Q: What does r²SCAN give for Th6Mn23-type Lu6Fe23 (Fm-3m)?
A: The NN Fe–Fe separation is 2.44 Å and the nearest-neighbour Lu–Fe distance is 2.88 Å.

Task: estimate the r²SCAN+rVV10 result for NaTl2PS4 (I-42m).
Answer: nearest-neighbour P–S distance 2.06 Å, nearest-neighbour Na–S distance 2.75 Å and nearest-neighbour Tl–S distance 3.13 Å

Q: What does r²SCAN+rVV10 give for C14H9Cl2N3O3S (P-1)?
A: The nearest-neighbour H–N distance is 1.01 Å, the nearest-neighbour C–H distance is 1.08 Å, the nearest-neighbour C–O distance is 1.23 Å, the nearest-neighbour O–N distance is 1.23 Å, the nearest-neighbour C–N distance is 1.34 Å and the NN C–C separation is 1.38 Å.

Q: What does r²SCAN give for La4Ga2O (I4/mmm)?
A: The nearest-neighbour La–O distance is 2.43 Å and the nearest-neighbour La–Ga distance is 3.06 Å.

Q: What does r²SCAN give for ordered Ta0.4Nb0.6 (Fmmm)?
A: The NN Nb–Nb separation is 2.86 Å and the NN Ta–Ta separation is 2.86 Å.

Q: What does r²SCAN+U give for RbBe2UCl8 (R-3)?
A: The nearest-neighbour Be–Cl distance is 1.93 Å, the nearest-neighbour U–Cl distance is 2.79 Å and the nearest-neighbour Rb–Cl distance is 3.63 Å.

Task: estimate the r²SCAN result for Ba2Sr3Au2 (C2/m).
Answer: nearest-neighbour Sr–Au distance 3.19 Å and nearest-neighbour Ba–Au distance 3.33 Å

Q: What does r²SCAN give for CaB2TeO6 (R-3)?
A: The nearest-neighbour B–O distance is 1.38 Å, the nearest-neighbour Te–O distance is 2.19 Å and the nearest-neighbour Ca–O distance is 2.37 Å.

Q: What does r²SCAN give for ZrRuSi (Pnma)?
A: The nearest-neighbour Ru–Si distance is 2.43 Å and the nearest-neighbour Zr–Si distance is 2.84 Å.

Task: estimate the r²SCAN result for NdIr2 (Fd-3m).
Answer: NN Ir–Ir separation 2.70 Å and nearest-neighbour Nd–Ir distance 3.17 Å

Q: What does r²SCAN+rVV10 give for Rb2TlLaCl6 (P21/c)?
A: The nearest-neighbour La–Cl distance is 2.78 Å, the nearest-neighbour Tl–Cl distance is 3.12 Å and the nearest-neighbour Rb–Cl distance is 3.23 Å.

Q: What does r²SCAN give for Mg16Al12Ge (R3m)?
A: The NN Al–Al separation is 2.67 Å, the nearest-neighbour Mg–Ge distance is 2.77 Å, the nearest-neighbour Mg–Al distance is 2.86 Å and the NN Mg–Mg separation is 2.99 Å.

Task: estimate the r²SCAN result for BaPd2SnS4 (C2).
Answer: nearest-neighbour Pd–S distance 2.35 Å, nearest-neighbour Sn–S distance 2.43 Å and nearest-neighbour Ba–S distance 3.22 Å

Task: estimate the r²SCAN result for Zr2AuZn (I4/mmm).
Answer: nearest-neighbour Zr–Au distance 2.97 Å and nearest-neighbour Zr–Zn distance 2.97 Å

Q: What does r²SCAN give for Ba2Ag3AuSn4 (P-4m2)?
A: The nearest-neighbour Ag–Sn distance is 2.78 Å, the nearest-neighbour Au–Sn distance is 2.80 Å and the nearest-neighbour Ba–Sn distance is 3.68 Å.

Q: What does r²SCAN give for SrAgW2O8 (P-1)?
A: The nearest-neighbour W–O distance is 1.75 Å, the nearest-neighbour Ag–O distance is 2.10 Å and the nearest-neighbour Sr–O distance is 2.45 Å.

Task: estimate the r²SCAN+rVV10 result for K2LiPaS4 (P2/m).
Answer: nearest-neighbour Pa–S distance 2.55 Å, nearest-neighbour Li–S distance 2.67 Å and nearest-neighbour K–S distance 3.11 Å

Task: estimate the r²SCAN+rVV10 result for C14H7ClN4O5 (P-1).
Answer: nearest-neighbour H–N distance 1.01 Å, nearest-neighbour C–H distance 1.08 Å, nearest-neighbour C–N distance 1.16 Å, nearest-neighbour C–O distance 1.22 Å, nearest-neighbour O–N distance 1.22 Å and NN C–C separation 1.37 Å

Task: estimate the r²SCAN result for CaCuZn6 (P4/mmm).
Answer: NN Zn–Zn separation 2.45 Å, nearest-neighbour Cu–Zn distance 2.46 Å and nearest-neighbour Ca–Zn distance 3.16 Å

Task: estimate the r²SCAN+rVV10 result for Sr2ZnSbAs (Cmc21).
Answer: nearest-neighbour Zn–As distance 2.59 Å, nearest-neighbour Zn–Sb distance 2.87 Å and nearest-neighbour Sr–As distance 3.03 Å

Q: What does r²SCAN give for NiCu2 (C2/m)?
A: The NN Ni–Ni separation is 2.43 Å and the NN Cu–Cu separation is 2.47 Å.

Task: estimate the r²SCAN result for Ba2Ga5Sn3 (P-4m2).
Answer: NN Ga–Ga separation 2.73 Å, nearest-neighbour Ga–Sn distance 2.75 Å, NN Sn–Sn separation 2.89 Å and nearest-neighbour Ba–Ga distance 3.52 Å

Q: What does r²SCAN give for Sr3Ir4Zn2 (C2/m)?
A: The NN Ir–Ir separation is 2.50 Å, the nearest-neighbour Ir–Zn distance is 2.58 Å and the nearest-neighbour Sr–Ir distance is 2.90 Å.

Q: What does r²SCAN give for ScMgNi2 (P4/mmm)?
A: The nearest-neighbour Mg–Ni distance is 2.67 Å and the nearest-neighbour Sc–Ni distance is 2.68 Å.

Q: What does r²SCAN give for Pd3CrO6 (Cmmm)?
A: The nearest-neighbour Pd–O distance is 1.96 Å and the nearest-neighbour Cr–O distance is 2.02 Å.

Q: What does r²SCAN give for potassium tetrafluoroargentate(III) (I4/mcm)?
A: The nearest-neighbour Ag–F distance is 1.92 Å and the nearest-neighbour K–F distance is 2.68 Å.

Task: estimate the r²SCAN+rVV10 result for Ba3Au4Sb2 (C2/m).
Answer: nearest-neighbour Au–Sb distance 2.74 Å, NN Au–Au separation 2.76 Å, nearest-neighbour Ba–Sb distance 3.52 Å and nearest-neighbour Ba–Au distance 3.53 Å

Q: What does r²SCAN give for Ti2MoSn (P4/mmm)?
A: The nearest-neighbour Ti–Mo distance is 2.82 Å and the nearest-neighbour Ti–Sn distance is 2.82 Å.

Q: What does r²SCAN+rVV10 give for C7H7CuINO2 (P21/c)?
A: The nearest-neighbour H–O distance is 1.02 Å, the nearest-neighbour H–C distance is 1.08 Å, the nearest-neighbour C–O distance is 1.23 Å, the nearest-neighbour N–C distance is 1.34 Å, the NN C–C separation is 1.38 Å and the nearest-neighbour N–Cu distance is 1.99 Å.

Task: estimate the r²SCAN+U+rVV10 result for RbCu2ZrCl8 (P-1).
Answer: nearest-neighbour Cu–Cl distance 2.22 Å, nearest-neighbour Zr–Cl distance 2.42 Å and nearest-neighbour Rb–Cl distance 3.25 Å

Q: What does r²SCAN+rVV10 give for CaLa5S6 (C2/m)?
A: The nearest-neighbour Ca–S distance is 2.85 Å and the nearest-neighbour La–S distance is 2.92 Å.

Task: estimate the r²SCAN result for Zr4NiC3 (P63/mmc).
Answer: nearest-neighbour Zr–C distance 2.28 Å and nearest-neighbour Zr–Ni distance 2.70 Å